Computed values

Crystal, Case, Method, Remark, Result
reaction Ru(dmbd)(CO)* → Ru(dmbd)* + CO* on Al-terminated RuAl(100), "dmbd: 2,3-dimethylbutadiene", rev-vdW-DF2, this method missed its lab check, Ea from the adsorbed reactant 1.93 eV
elementary step CH₃N(CH)CH₂* + * → CH₃N(CH)CH* + H* on Ir(111), -, optB88-vdW//rev-vdW-DF2, the same calculation in rev-vdW-DF2 missed its lab check, Ea from the adsorbed reactant 0.57 eV
the reaction CH3C(O)N* → CH2C(O)N* + H* on Cu(111), -, rev-vdW-DF2, this method missed its lab check, Ea from the adsorbed reactant 1.86 eV
reaction HfI* → Hf* + I* on Si-terminated HfSi(210) (axes b < c < a), -, RPBE//rev-vdW-DF2, the top lies below the separated reactants or products, Ea from the adsorbed reactant 0.91 eV
the reaction dmap* → CH3N(CH3)CH2C(CH3)O* + H* on Si-terminated NiSi2(111), dmap: 1-dimethylamino-2-propoxide, RPBE//rev-vdW-DF2, "the barrier may be too low, as DFT didn't follow the whole path", Ea from the adsorbed reactant 1.60 eV
reaction Ru(cymene)(chd)* → Ru(cymene)* + chd* on Ru(10-15), "chd: 1,3-cyclohexadiene, cymene: p-cymene", optB88-vdW//rev-vdW-DF2, the same calculation in rev-vdW-DF2 missed its lab check, "Ea from the adsorbed reactant 0.39 eV; transition-state level on the energy profile, with the gas-phase reactant as zero -5.12 eV"
reaction MoHCp2* → MoCp2* + H* on Mo(321), -, rev-vdW-DF2, this method missed its lab check, Ea from the adsorbed reactant 0.05 eV
reaction Rh(CH2CHCCH2)(Cp)* → Rh(Cp)* + CH2CHCCH2* on Rh(211), -, r2SCAN+rVV10//rev-vdW-DF2, the same calculation in rev-vdW-DF2 missed its lab check; the slab's lower magnetic state isn't used, Ea from the adsorbed reactant 0.07 eV
reaction acac* → CH3C(O)CHC(CH2)O* + H* on Ni/Si-terminated NiSi(010) (axes b < a < c), acac: acetylacetonate, rev-vdW-DF2, this method missed its lab check, Ea from the adsorbed reactant 1.08 eV
AlH(CH₃)Cl* → AlHCl* + CH₃* on Al/Sc-terminated Al₃Sc(111), -, rev-vdW-DF2, this method missed its lab check, "Ea from the adsorbed reactant 0.70 eV; transition-state level on the energy profile, with the gas-phase reactant as zero -1.01 eV"
CHNH₂* dissociation to CHNH* + H* on the RhAl(110) surface exposing both Al and Rh, -, optB88-vdW//rev-vdW-DF2, the same calculation in rev-vdW-DF2 missed its lab check, Ea from the adsorbed reactant 0.86 eV
the reaction SiFI* → SiI* + F* on Si-terminated C54-TiSi2(111), -, r2SCAN+rVV10//rev-vdW-DF2, the same calculation in rev-vdW-DF2 missed its lab check, Ea from the adsorbed reactant 0.91 eV